Relaxed structures from a DFT study of Fe on Ga's site next to Sc on Ga's site in GaN (P63mc)

They can include metastable forms, forms that only their symmetry keeps from distorting, and reference structures, such as a clean host or a free molecule. Many lattices were held, and may come from another functional. Learned potentials proposed many of the starting structures, and made any amorphous part.

A supercell with the defect (1 Fe, 76 Ga, 78 N and 1 Sc atoms, charge +1, net moment 4 μB), relaxed in HSE06:
156
Lattice="11.1438 -2.7574 5.1846 -1.592 -8.2721 10.3692 6.3679 -5.5148 -10.3692" pbc="T T T"
N 7.961 -6.44 -8.411
Ga 6.374 -7.36 -7.763
N 6.372 -7.357 -5.809
N 9.556 -7.353 -5.824
N 12.74 -7.353 -5.826
N 4.775 -4.594 -5.825
Ga 6.37 -9.193 -5.169
Ga 4.777 -6.432 -5.186
Ga 7.967 -6.432 -5.186
Ga 11.14 -6.431 -5.183
N 6.359 -9.199 -3.181
N 9.561 -9.188 -3.238
N 12.74 -9.189 -3.232
N 15.927 -9.191 -3.225
N 4.768 -6.428 -3.237
N 7.968 -6.43 -3.237
N 11.145 -6.434 -3.23
N 3.182 -3.676 -3.23
N 6.367 -3.681 -3.228
Ga 4.732 -10.137 -2.66
Ga 7.991 -10.131 -2.609
Ga 11.149 -10.111 -2.592
Ga 14.324 -10.11 -2.59
Ga 9.553 -7.354 -2.592
Ga 12.73 -7.354 -2.588
Ga 15.906 -7.357 -2.583
Ga 6.367 -7.32 -2.606
Ga 4.772 -4.591 -2.591
Ga 7.961 -4.593 -2.591
N 4.598 -10.255 -0.691
N 8.048 -10.167 -0.667
N 6.364 -7.266 -0.664
N 6.349 -12.869 -0.637
N 11.169 -10.112 -0.64
N 14.335 -10.107 -0.642
N 3.189 -7.363 -0.64
N 9.552 -7.355 -0.637
N 12.738 -7.352 -0.637
N 4.766 -4.577 -0.638
N 7.97 -4.58 -0.637
N 11.145 -4.596 -0.636
N 3.183 -1.837 -0.637
Sc 6.344 -9.223 -0.054
Fe 4.74 -11.987 -0.011
Ga 7.99 -11.975 0.006
Ga 11.145 -11.949 -0.006
Ga 14.32 -11.945 -0.016
Ga 9.586 -9.196 -0.001
Ga 12.747 -9.189 0.002
Ga 4.768 -6.403 0.002
Ga 7.97 -6.41 -0.001
Ga 11.145 -6.434 0
Ga 14.326 -6.432 0.003
Ga 3.179 -3.672 0.005
Ga 6.371 -3.677 -0.003
Ga 1.599 -0.936 0.011
N 4.774 -11.963 1.93
N 11.133 -11.946 1.949
N 14.308 -11.945 1.94
N 9.554 -14.71 1.954
N 7.957 -11.953 1.954
N 3.177 -9.194 1.952
N 6.362 -9.196 2.011
N 9.551 -9.192 1.955
N 12.735 -9.191 1.956
N 1.594 -6.434 1.954
N 4.775 -6.433 1.955
N 7.96 -6.431 1.957
N 11.143 -6.435 1.955
N 3.182 -3.679 1.958
N 6.369 -3.678 1.954
N 9.554 -3.676 1.958
Ga 6.374 -12.878 2.593
Ga 9.55 -12.873 2.593
Ga 12.717 -12.864 2.581
Ga 4.763 -10.11 2.61
Ga 7.966 -10.115 2.608
Ga 11.142 -10.109 2.592
Ga 14.326 -10.108 2.586
Ga 9.552 -7.354 2.592
Ga 12.735 -7.353 2.591
Ga 3.185 -7.349 2.593
Ga 6.368 -7.345 2.605
Ga 1.592 -4.597 2.598
Ga 4.776 -4.595 2.592
Ga 7.96 -4.594 2.588
Ga 11.147 -4.601 2.589
Ga 3.189 -1.843 2.594
Ga 6.367 -1.842 2.586
N 14.327 -15.601 4.536
N 6.362 -12.867 4.542
N 9.537 -12.87 4.545
N 12.688 -12.863 4.538
N 1.592 -10.11 4.548
N 11.141 -10.105 4.547
N 3.189 -7.355 4.545
N 12.737 -7.354 4.547
N 9.552 -7.347 4.547
N 4.783 -4.593 4.545
N 7.973 -4.574 4.547
N 11.151 -4.597 4.547
N 4.771 -10.115 4.552
N 7.964 -10.111 4.557
N 6.372 -7.34 4.556
N 1.592 -4.595 4.558
Ga 12.698 -14.677 5.197
Ga 4.775 -11.952 5.19
Ga 7.952 -11.949 5.188
Ga 11.109 -11.937 5.187
Ga 14.246 -11.946 5.194
Ga 3.182 -9.191 5.189
Ga 6.369 -9.188 5.178
Ga 9.551 -9.185 5.19
Ga 12.732 -9.189 5.186
Ga 1.595 -6.441 5.177
Ga 4.776 -6.43 5.188
Ga 7.966 -6.431 5.19
Ga 11.147 -6.443 5.188
Ga 3.19 -3.675 5.181
Ga 6.368 -3.673 5.189
Ga 9.574 -3.712 5.209
N 12.735 -14.704 7.138
N 7.959 -11.949 7.139
N 11.139 -11.949 7.138
N 3.184 -9.197 7.139
N 6.366 -9.191 7.133
N 9.553 -9.187 7.143
N 1.593 -6.448 7.132
N 4.774 -6.433 7.14
N 7.963 -6.43 7.141
N 11.146 -6.434 7.142
Ga 9.548 -12.868 7.779
Ga 12.725 -12.865 7.786
Ga 1.594 -10.113 7.777
Ga 4.778 -10.113 7.774
Ga 7.957 -10.11 7.769
Ga 11.144 -10.111 7.772
Ga 0.004 -7.361 7.763
Ga 3.188 -7.362 7.775
Ga 6.366 -7.354 7.769
Ga 9.554 -7.35 7.78
N 4.78 -10.115 9.728
N 7.961 -10.108 9.726
N 11.15 -10.115 9.724
N 3.193 -7.376 9.728
N 6.366 -7.354 9.724
N 9.556 -7.348 9.739
Ga 9.558 -9.197 10.339
Ga 11.144 -11.951 10.368
Ga 7.966 -11.943 10.362
Ga 3.192 -9.205 10.369
Ga 6.367 -9.19 10.356
N 11.144 -11.952 12.325
N 6.366 -9.189 12.32
N 9.554 -9.21 12.295
Ga 7.958 -10.107 12.908
